First-principles data

ordered MgScMo0.5W0.5O4 in C2/m, No. 12 | optB86b-vdW (remark: not the ground state; doubtful: the run may have ended in a false, metastable or unconverged electronic or spin state) | largest local spin magnetic moment μ_spin 0.043 μ_B
GdCuOSe in P4/nmm, No. 129, [100] axis strained uniaxially by +2.25% | HSEsol | largest local spin magnetic moment μ_spin 6.924 μ_B | E_strained − E_unstrained 3.984 meV atom⁻¹ | uniaxial stress σ (positive in tension) 3.474 GPa
manganese sulfide in Cmc21, No. 36, same cell size and shape as MnSe | PBEsol+U | largest local spin magnetic moment μ_spin 4.582 μ_B; vs measured: unstrained MnS (α, Fm-3m): ordered moment 5 μB (for Mn, low temperature, neutron diffraction)
HfRePtSe6 in P3m1, No. 156, same cell size and shape as HfZrPtSe6 | HSEsol (remark: doubtful: a missing or small moment may come from starting with too little spin, or none) | largest local spin magnetic moment μ_spin 0.009 μ_B
Gd3Rb2TlS6 in C2/m | PBEsol+U+SOC | largest local spin magnetic moment μ_spin 6.828 μ_B | magnitude of the largest atomic orbital magnetic moment 0.007 μ_B
TiCrNiAl in F-43m, No. 216 | HSE03 | largest local spin magnetic moment μ_spin 3.718 μ_B
CdVO3 in Cmcm, No. 63 | r2SCAN+D3(BJ)-ATM | largest local spin magnetic moment μ_spin 0.788 μ_B
ordered MnS0.25Te0.75 in R3m, No. 160 | DFT (r2SCAN) (remark: not the ground state) | largest local spin magnetic moment μ_spin 4.614 μ_B
Ba6CoNi2Ge3 in Cm | DFT (PBEsol) (remark: doubtful) | largest local spin magnetic moment μ_spin 0.634 μ_B
CrGaNbVO8 in Cm | B3PW91 | largest local spin magnetic moment μ_spin 2.839 μ_B
CoPtAl2 in P21, No. 4 | HSEsol | largest local spin magnetic moment μ_spin 1.423 μ_B
PrHI2 in P63/mmc | HSE12s | largest local spin magnetic moment μ_spin 1.921 μ_B
Sc3VO4Cl4 in Fmm2, No. 42 | LDA+U | largest local spin magnetic moment μ_spin 1.920 μ_B
GdSeF in P4/nmm, No. 129, same cell size and shape as GdSF | DFT (PBEsol) | largest local spin magnetic moment μ_spin 6.878 μ_B
MnPtF6 in R-3, No. 148 | hybrid DFT (HSE06) | largest local spin magnetic moment μ_spin 4.438 μ_B
MnZn3Se4 in P-43m, No. 215 | revTPSS | largest local spin magnetic moment μ_spin 4.114 μ_B
CoC2N2SeS in Cm, No. 8 | hybrid DFT (HSE06) | largest local spin magnetic moment μ_spin 2.561 μ_B
La6IrO12 in R-3, +2.4% uniaxial strain along [0001], other dimensions held | DFT (PBEsol) | largest local spin magnetic moment μ_spin 1.304 μ_B | E_strained − E_unstrained 5.429 meV atom⁻¹ | uniaxial stress σ (positive in tension) 4.420 GPa
MgVI4 in P2/m | vdW-DF-cx | largest local spin magnetic moment μ_spin 2.612 μ_B
TlFeB2O6 in R-3, No. 148, same cell size and shape as InFeB2O6 | DFT (r2SCAN) | largest local spin magnetic moment μ_spin 4.096 μ_B
Cu2CoSiSe4 in I-42m | hybrid DFT (HSE06) | largest local spin magnetic moment μ_spin 2.459 μ_B
ZnRhF6 in R-3, +2.4% biaxial strain in the (0001) plane | HISS | largest local spin magnetic moment μ_spin 0.720 μ_B | E_strained − E_unstrained 1.492 meV atom⁻¹ | average in-plane normal stress (+ tensile, − compressive) 0.775 GPa
gadolinium pyrosilicate in C2/m, No. 12, +1.5% (100) biaxial strain, out-of-plane dimension fixed | mTASK | largest local spin magnetic moment μ_spin 6.775 μ_B
MnZn3Te4 in P-42m, +0.8% biaxial strain in the (110) plane | revM11 | largest local spin magnetic moment μ_spin 4.541 μ_B